DFT results

MnSi2 [No. 180] | hybrid DFT (HSE06) | magnetic moment: 0.33 μB per atom
RbLiO [No. 216] | DFT (LDA) (remark: doubtful) | hole mass (harmonic mean over directions): 2.679 m_e
Cd3In3P3SeS2 [No. 8] | hybrid DFT (HSE06) | formation energy: -0.54 eV per atom
PtAg3 [No. 221], pressurized to 8 GPa | vdW-DF2 | density of states within about 0.2 eV of the Fermi level: 0.267 states/eV per atom | mean Fermi velocity: 9.010 10⁵ m/s
BaCaNi2Ru2Ge4 [C222] | r2SCAN+rVV10 | volume: 18.5 Å³ per atom
Sr3As2 [No. 164] | RPA@r2SCAN (remark: doubtful: it includes the strain energy of another functional's geometry) | formation energy: -1.26 eV per atom; vs experimental value: Sr3As2 (phase not stated): formation enthalpy = -147.3 kcal/mol (298 K)
RbTaF6 [No. 225] | evGW0@r2SCAN | computed band gap: 11.97 eV
TlSrBr3 [No. 161] | DFT (r2SCAN) | static dielectric constant: 9.0
Ga4PAs2Sb [No. 160] | hybrid DFT (HSE06) | formation energy: -0.38 eV per atom
AlB4N4P [No. 160], shear strain of +1.2% between the [11-20] and [1-100] directions | HISS (remark: doubtful) | computed band gap: 0.87 eV
LaScPt2Zn [No. 119], +1.5% isotropic strain within the (001) plane | PET-OMAD-S (machine-learned potential) | volume: 20.7 Å³ per atom
MgLa2TiO6 [No. 12] | DFT-PBEsol | computed smallest direct gap: 3.377 eV
SrLuZn2Si2 [P-3m1] | DFT (r2SCAN) | density: 5.927 g/cm³ | mean distance to the nearest neighbour: 2.654 Å | lattice constant a: 4.133 Å | lattice constant c: 8.514 Å | mean distance from the Lu site to its 12 nearest neighbours: 3.030 Å
Hf2CN [P4/nmm] | DFT (r2SCAN) | phonon-limited resistivity at 300 K: 13.1 μΩ cm
BeCdGe2Bi4 [No. 82], lattice parameters set to BeCdSn2Bi4 values | DFT (r2SCAN) (remark: without LO-TO splitting) | highest zone-center phonon: 340 cm⁻¹
Li2HgSnSeTe3 [Cm], +2.4% uniaxial strain along [010] | hybrid DFT (HSE06) | computed smallest direct gap: 1.140 eV | energy relative to the unstrained cell: 2.392 meV/atom | uniaxial stress, positive in tension: 1.022 GPa